Calculated properties

Compound, Space group, Functional, Valence-band separation Ev1 − Ev2 [eV]
TaGaSr₂O₆, C2/m, r²SCAN, 0.00
Sr₃Li₄As₂P₂, Immm, r²SCAN, 0.49
PtY₂SrO₆, P2₁/c, r²SCAN, 0.00
Sn₂PbGeBr₈, P2/m, r2SCAN+rVV10, 0.37
Al₂SrSiS₆, C2/c, r2SCAN+rVV10, 0.48
alpha-Hf₂O₉P₂, C2/m, r²SCAN, 0.00
defect stannite In₂ZnSe₄, I-42m, r2SCAN+rVV10, 0.00
C₂₀H₁₅AuN₂Sn, C2/c, r2SCAN+rVV10, 0.00
In₂Ag₂Te₃S, C2, r2SCAN+rVV10, 0.05
SmLiS₂, R-3m, r²SCAN, 0.14
Na₂KBS₃, Pmmn, r2SCAN+rVV10, 0.05
C₈H₇N₃O₄, P-1, r2SCAN+rVV10, 0.23
Sc₃BS₆, Cmc2₁, r²SCAN, 0.00
BeHgSe₂, P-4m2, r²SCAN, 0.00
BiLaSe₃, Cmcm, r2SCAN+rVV10, 0.70
Rb₂IBr, R-3m, r2SCAN+rVV10, 0.00
Zn₄MgSe₅, P3m1, r²SCAN, 0.00
ScAgTl₂Cl₆, I4/m, r2SCAN+rVV10, 0.12
SrKB₅O₉, P2₁/c, r²SCAN, 0.00
BiSe2, C2/m, r2SCAN+rVV10, 0.04
InSrBr₂Cl, P2₁/m, r2SCAN+rVV10, 0.22
MgRb₆S₄, P6₃mc, r2SCAN+rVV10, 0.07
C₇H₁₄BiNO₂S₂, P2₁, r2SCAN+rVV10, 0.00
Rb₂Al₂O₇H₆, Aea2, r²SCAN, 0.00
InRa₂O₃Br, P4/nmm, r²SCAN, 0.00
C₂H₈N₁₀O₄, P2₁/c, r2SCAN+rVV10, 0.00
Ag₄BaBr₆, I-42m, r2SCAN+rVV10, 0.00
NH₅AlBP₂O₉, P2₁/c, r²SCAN, 0.00
Mg₂KCsAs₂, P4mm, r2SCAN+rVV10, 0.00
HfAg₂As₂O₆, C2/m, r²SCAN, 0.95
MgCaTe₂, R-3m, r2SCAN+rVV10, 0.00
Tl₂KAsBr₆, R-3, r2SCAN+rVV10, 0.14